When Cs1 F3 Na2(010) (space group Immm, orthorhombic) (4.6 Å thick film) is calculated with SOGGA, the electron affinity is 1.06 eV.
When the (10-11) surface of WN2 (space group P6422) (11.9 Å film) is calculated with r2SCAN meta-GGA, the electron affinity is 4.82 eV.
When Br5 Fr2 Nb1 Se1(100) (space group I4mm, tetragonal) (15.1 Å thick film) is calculated with HSE06 hybrid DFT, the electron affinity is 4.31 eV.
When Ga2 Sn1 Te1(110) (space group I-42d, tetragonal) (10.9 Å thick film) is calculated with r2SCAN meta-GGA, the electron affinity is 3.93 eV.
We ran vdW-DF-C09 on Cs2 Ni1 Po2(010) (space group Immm, orthorhombic) (8.4 Å thick film) and found that its electron affinity is 2.42 eV.
When Co1 O3 Rb2(110) (space group Cmce, orthorhombic) (7.8 Å thick film) is calculated with HSE06 hybrid DFT (remark: not the ground state; doubtful: the cells may be in different spin or electronic states, so their differences needn't come from the stated change), the electron affinity is 2.97 eV.
When a sheet of MgCd2Cl6 is calculated with DFT (PBEsol), the electron affinity is 3.71 eV.
When H6 Ni1 Sr1(11-20) (space group R-3m, rhombohedral) (7.0 Å thick film) is calculated with r2SCAN meta-GGA, the electron affinity is 3.46 eV.
When Cu1 La1 O3(010) (space group Ama2, orthorhombic) (19.0 Å thick film) is calculated with HSE06 hybrid DFT, the electron affinity is 3.70 eV.
We ran HSE12s on Ge1 O3 Zn1(100) (space group Pnma, orthorhombic) (7.6 Å thick film) and found that its electron affinity is 4.31 eV.
We ran DFT (PBEsol) on the (110) surface of Cs2NaFeCl6 double perovskite (space group Fm-3m) (10.9 Å film) and found that its electron affinity is 5.74 eV.
We ran DFT (PBEsol) on As1 Se1 Y1(010) (space group Pnma, orthorhombic) (7.7 Å thick film) and found that its electron affinity is 4.70 eV.
We ran N12-SX on the (100) surface of KLi2F3 (space group I4/mmm) (5.6 Å film) and found that its electron affinity is 1.00 eV.
When an isolated sheet of F7 In3 Se1 is calculated with DFT (PBEsol) (remark: doubtful), the electron affinity is 4.52 eV.
We ran r2SCAN meta-GGA on Ac1 Cs1 S2(11-20) (space group R-3m, rhombohedral) (6.6 Å thick film) and found that its electron affinity is 1.68 eV.
When Li1 Na1 Te1(100) (space group P4/nmm, tetragonal) (13.4 Å thick film) is calculated with r2SCAN+rVV10, the electron affinity is 2.25 eV.